[r²SCAN] monoclinic HfO₂, substitutional silicon impurity at the hafnium site adjacent to an oxygen vacancy, charge state 0, at the O site coordinated by 3 Hf at 2.04–2.14 Å (remark: such values missed their lab check, which had only other elements; the frozen core may make Hf's shifts 10 to 20% too large): ΔEB(Hf 4f) w.r.t. perfect bulk (initial-state approx., 1 atom, 2.4 Å from defect center) = 0.10 eV, ΔEB(Hf 4f) w.r.t. perfect bulk (initial-state approx., 1 atom, 3.1 Å from defect center) = 0.35 eV, ΔEB(Hf 4f) w.r.t. perfect bulk (initial-state approx., 1 atom, 3.8 Å from defect center) = 0.02 eV